Calculated properties

the reaction Ir(cod)(Cp)* → Ir(cod)* + (Cp)* on Ir(211) precovered with 7.7 O per nm², 1.82 nm² cell, cod: 1,5-cyclooctadiene by optB88-vdW//rev-vdW-DF2 (remark: the same calculation in rev-vdW-DF2 missed its lab check on clean surfaces' barriers; the clean surface's value is doubtful; the clean surface was searched harder than the layer; DFT didn't follow the whole path; it binds differently on the clean surface) -> ΔE$_a$,app (covered − clean), with gas-phase reference states 1.33 eV
the reaction N2O* → N2* + O* on Ru(0001) precovered with 2.5 acac per nm², 1.59 nm² cell, acac: acetylacetonate by rev-vdW-DF2 (remark: this method missed its lab check on clean surfaces' barriers; the clean surface's value is doubtful; the clean surface's cell may differ in width) -> ΔE$_a$,app (covered − clean), with gas-phase reference states -0.04 eV
reaction Rh(acac)(cod)* → Rh(CH3C(O)CHC(CH2)O)(cod)* + H* on Rh(211) precovered with 4.5 Si per nm², 1.78 nm² cell, acac: acetylacetonate, cod: 1,5-cyclooctadiene by rev-vdW-DF2 (remark: this method missed its lab check on clean surfaces' barriers; the clean surface was searched harder than the layer; it binds differently on the clean surface) -> ΔE$_a$,app (covered − clean), with gas-phase reference states 0.57 eV
NH$_3$* dissociation into NH$_2$* + H* on the Mo(110) surface at an acac coverage of 2.3 nm⁻², 1.75 nm² cell, acac: acetylacetonate by r2SCAN+rVV10//rev-vdW-DF2 (remark: the same calculation in rev-vdW-DF2 missed its lab check on clean surfaces' barriers; the layer has a lower arrangement that the search missed; the clean surface's cell may differ in width) -> ΔE$_a$,app (covered − clean), with gas-phase reference states -0.01 eV